Bi₅Ga₂O₁₂ (1 1 1̄) in C2/m was studied in r2SCAN+rVV10, where its E_surf equals 0.7 J/m².
The (0001) surface of NiAs-type PtSb in P63/mmc was studied in DFT (r2SCAN), where its E_surf equals 0.7 J/m².
CuHg₂InSe₄ (0 1 0) in Cm was studied in r2SCAN+rVV10, where its E_surf equals 0.4 J/m².
The (0001) surface of SrAg5 in P6/mmm was studied in DFT (r2SCAN), where its E_surf equals 0.8 J/m².
Within DFT (r2SCAN), BaPd₃Ag₂ (1 0 0) in Cmmm is found to have an E_surf of 1.1 J/m².
Within DFT (r2SCAN), Ta₁₁WSi₂₄ (1 1 1) in C2 is found to have an E_surf of 2.1 J/m².
Within DFT (r2SCAN), Nb₃Pt (1 1 0) in Fm3̄m is found to have an E_surf of 2.2 J/m².
Within r2SCAN+rVV10, KNa₂BN₂ (1 0 1) in I4/mmm (remark: may be polar) is found to have an E_surf of 0.8 J/m².
HfSn₇O₁₆ (0 1 0) in Immm was studied in DFT (r2SCAN), where its E_surf equals 1.3 J/m².
Within r2SCAN+rVV10, SnTe₅ (011̄4) in P3̄m1 is found to have an E_surf of 0.3 J/m².
The (11-21) surface of SmMgPt in P-62m was studied in DFT (r2SCAN), where its E_surf equals 1.1 J/m².
Within r2SCAN+rVV10, Cu₂SnTe₂Se (0 1 0) in Imm2 is found to have an E_surf of 0.4 J/m².
The (12-1) surface of Mg7HgZn16S24 in Pm was studied in DFT (r2SCAN), where its E_surf equals 0.5 J/m².
Within DFT (r2SCAN), AgCu₂SbS₄ (1 0 2) in I4̄2m is found to have an E_surf of 0.3 J/m².
Within DFT (r2SCAN), Hf₃V₂Ga₆ (1 0 0) in Pmmn is found to have an E_surf of 1.9 J/m².
Within DFT (r2SCAN), CsCl-type LiPd (1 0 0) is found to have an E_surf of 1.2 J/m².
The (11-23) surface of Pd20Te7 in R-3 was studied in DFT (r2SCAN), where its E_surf equals 0.9 J/m².
Within r2SCAN+rVV10, the (121) surface of YInO3 in Pnma is found to have an E_surf of 1.5 J/m².
Within DFT (r2SCAN), Zr₆Sb₂N (1 1 1) in C2/m is found to have an E_surf of 1.7 J/m².
Within r2SCAN+rVV10, the (112) surface of AgCdGaTe3 in Cm is found to have an E_surf of 0.4 J/m².
Within DFT (r2SCAN), Ca₂AuZn₅ (1 5 0) in Cmcm is found to have an E_surf of 0.9 J/m².
Within r2SCAN+rVV10, the (010) surface of CdAlSbSe in Pca21 is found to have an E_surf of 0.4 J/m².
The (100) surface of rock-salt RbI in Fm-3m was studied in DFT (r2SCAN), where its E_surf equals 0.1 J/m².
The (112) surface of Ge5Te4Se in I4/mmm was studied in r2SCAN+rVV10 (remark: perhaps lowered by a distortion), where its E_surf equals 0.3 J/m².
Within DFT (r2SCAN), InNbO₃ (1 0 0) in P1 is found to have an E_surf of 0.6 J/m².
The (101) surface of SrIr2B2 in Fddd was studied in DFT (r2SCAN), where its E_surf equals 1.6 J/m².
Within DFT-PBEsol, Ti₆ZnSb (1 1 1) in Pm3̄ is found to have an E_surf of 1.9 J/m².
Within DFT (r2SCAN), CuCdGaTe₃ (1 1 2) in Cm is found to have an E_surf of 0.3 J/m².
Within DFT (r2SCAN), UV₂O₆ (112̄2) in P3̄1m is found to have an E_surf of 1.2 J/m².
Within r2SCAN+rVV10, PaZr₂ (101̄1) in P6/mmm is found to have an E_surf of 1.5 J/m².
Within DFT (r2SCAN), CaCu₃Al₂ (202̄1) in P6/mmm is found to have an E_surf of 1.3 J/m².
Within DFT (r2SCAN), BaBi₂Nb₂O₉ (3 1 1) in Cmc2₁ is found to have an E_surf of 0.9 J/m².